Computed values

Formula & Space group & Case & Method & Remark & Result & measured \\
\hline
Bi3SbSeTe5 & Cm & - & DFT-LDA & - & minimum interatomic distance 2.865 Å & - \\
orthorhombic AlInSc$_{2}$YN$_{5}$(010) surface & Imm2 & 9.2 Å film & PET-OMat-S (machine-learned potential) & - & surface energy 0.81 J/m^2 & - \\
orthorhombic GaAlSc$_{4}$N$_{6}$ & Cmmm & - & GGA-PBE & doubtful: it includes the strain energy of another functional's geometry & ΔH$_{mix}$ relative to Sc$_{2}$GaN$_{3}$ (I4/mmm) and Sc$_{2}$AlN$_{3}$ (I4/mmm) 1.864 meV/atom & - \\
marcasite-type RuP$_{2}$(110) surface & Pnnm & 7.7 Å film & HSEsol & - & computed band-gap energy 0.00 eV & bulk RuP2 (Pnnm): optical gap = 0.8 eV (298 K) \\